{"formula": "amorphous SiO2 with 4.1 OH/nm²", "case": "reaction O-H* + Co(iPr-amd)2 → O-Co(iPr-amd)* + HiPr-amd (Co(iPr-amd)2 = bis(N,N'-diisopropylacetamidinato)cobalt), lateral cell area 1.45 nm², under 10 Pa of gas", "xc": "transition-state theory on ωB97M-V//r2SCAN+rVV10", "remark": "r2SCAN+rVV10 missed its lab check on sticking probabilities; from a constrained structure, not a true saddle; one patch of a glass that a learned potential made; the slab has a lower form; with estimated vibrations", "Arrhenius activation energy of the reaction from the adsorbed state (250 °C) [eV]": 0.60, "log10 of the rate constant of the reaction from the adsorbed state in s⁻¹ (250 °C)": 3.5, "log10 of the reaction probability per collision (250 °C)": -3.8}
{"formula": "clean TiN(100)", "case": "reaction CHO2* + H2 → HCOOH + H* at a full inhibitor layer of HCOOH (bound by HCOOH → CHO2* + ½ H2; 5.6 per nm²), lateral cell area 1.78 nm², under 10 Pa of gas", "xc": "transition-state theory on r2SCAN+rVV10", "remark": "this method missed its lab check on layers' densities and losses; a higher saddle may lie on the way", "Arrhenius activation energy of the reaction from the adsorbed state (250 °C) [eV]": 1.95, "log10 of the prefactor of the reaction from the adsorbed state in s⁻¹ (250 °C)": 10.4, "log10 of the rate constant of the reaction from the adsorbed state in s⁻¹ (250 °C)": -8.4, "log10 of the reverse rate constant in s⁻¹ (250 °C)": 10.7, "log10 of the reaction probability per collision (250 °C)": -25.5}
{"formula": "amorphous HfO2 with 6.7 OH/nm²", "case": "reaction O-H* + HfCl4 → O-HfCl3* + HCl at a full inhibitor layer of trichloro(propyl)silane (bound by Si(nPr)Cl3 + H* → SiC3H7Cl2* + HCl; 2.5 per nm²), less one molecule per cell,, lateral cell area 1.19 nm², under 10 Pa of gas", "xc": "transition-state theory on r2SCAN+rVV10", "remark": "not checked against measurements; one patch of a glass that a learned potential made; with estimated vibrations", "Arrhenius activation energy of the reaction from the adsorbed state (250 °C) [eV]": 0.93, "log10 of the prefactor of the reaction from the adsorbed state in s⁻¹ (250 °C)": 13.1, "log10 of the rate constant of the reaction from the adsorbed state in s⁻¹ (250 °C)": 4.1, "log10 of the reverse rate constant in s⁻¹ (250 °C)": 8.9, "Arrhenius activation energy of desorption of the gaseous product (250 °C) [eV]": 0.19, "log10 of the prefactor of desorption of the gaseous product in s⁻¹ (250 °C)": 14.2}
{"formula": "bare Cu(111)", "case": "reaction Hf(NMe2)4 → C8H23HfN4* + H* (by C-H scission; Hf(NMe2)4 = tetrakis(dimethylamido)hafnium) at a full inhibitor layer of butanoic acid (bound by nPrCOOH → C4H7O2* + ½ H2; 6.1 per nm²), less one molecule per cell,, 1.48 nm² cell, gas at 10 Pa", "xc": "transition-state theory on optB88-vdW//r2SCAN+rVV10", "remark": "not checked against measurements; an unconfirmed saddle; the inhibitors move aside, over an unknown barrier; with estimated vibrations", "Arrhenius activation energy of the reaction from the adsorbed state (250 °C) [eV]": 2.35, "log10 of the rate constant of the reaction from the adsorbed state in s⁻¹ (250 °C)": -12.8, "log10 of the reaction probability per collision (250 °C)": -25.2}
{"formula": "bare Ru(0001) surface", "case": "reaction [C8H17S]* + Ru(EtCp)2 → EtCp* + [C8H17S]Ru(EtCp) (Ru(EtCp)2 = bis(ethylcyclopentadienyl)ruthenium) at a full inhibitor layer of 1-octanethiol (bound by OctSH → C8H17S* + ½ H2; 5.7 per nm²), lateral cell area 1.57 nm², under 10 Pa of gas", "xc": "transition-state theory on optB88-vdW//r2SCAN+rVV10", "remark": "not checked against measurements; an inhibitor lifts off the surface, over an unknown barrier; from a constrained structure, not a true saddle; with estimated vibrations", "Arrhenius activation energy of the reaction from the adsorbed state (250 °C) [eV]": 7.88, "log10 of the rate constant of the reaction from the adsorbed state in s⁻¹ (250 °C)": -63.1, "log10 of the reaction probability per collision (250 °C)": -76.5}